Calculated properties

hexagonal gallium nitride, vacancy–beryllium defect pair (V_{N}–Be_{Ga}), total magnetic moment 0 μB for q = +2 and 1 μB for q = +1 | HSE06 + one-dimensional multiphonon theory (remark: one charge is never the lowest (negative U); from an extrapolated curve; other routes probably dominate; such values missed their lab check badly, and real capture can be far faster) | direct multiphonon capture cross-section at 300 K (electron capture at charge +2): 9.1e-16 cm² | direct multiphonon capture cross-section at 150 K (electron capture at charge +2): 1.6e-16 cm² | direct multiphonon capture cross-section at 450 K (electron capture at charge +2): 3.5e-15 cm² | direct multiphonon capture coefficient at 300 K (electron capture at charge +2): 2.4e-08 cm³/s | activation energy of the capture cross-section near 300 K (electron capture at charge +2): 0.08 eV
m-hafnium oxide, hydrogen–indium defect pair (Hᵢ–In_{Hf}), net spin moment: 1 μB for charge -1, 0 μB for charge -2, metastable defect configuration for charge -1 | DD-r2SCAN + one-dimensional multiphonon theory with HSE06 coupling (remark: one charge is never the lowest (negative U); the pair isn't bound at some charges; such values missed their lab check badly, and real capture can be far faster) | direct multiphonon capture cross-section at 300 K (electron capture at charge -1): 1.5e-19 cm²
4H-silicon carbide, vacancy–phosphorus defect pair (V_{C}–P_{C}), one C(h) and one C(k) site, total magnetic moment 1 μB in charge state +2 and 0 μB in charge state +1, metastable configuration for charge +2 | r2SCAN + one-dimensional multiphonon theory with HSE06 coupling (remark: from an extrapolated curve; other routes probably dominate; such values missed their lab check badly, and real capture can be far faster) | direct multiphonon capture cross-section at 300 K (electron capture at charge +2): 6.7e-21 cm²
diamond cubic silicon [Fd-3m], zinc–zinc defect pair (Zn_{Si}–Zn_{Si}), total magnetic moment 2 μB for q = 0 and 1 μB for q = -1 | r2SCAN + one-dimensional multiphonon theory with HSE06 coupling (remark: the spin is unsure; a lower electronic state was found; from an extrapolated curve; other routes probably dominate; such values missed their lab check badly, and real capture can be far faster) | direct multiphonon capture cross-section at 300 K (hole capture at charge -1): 4e-15 cm²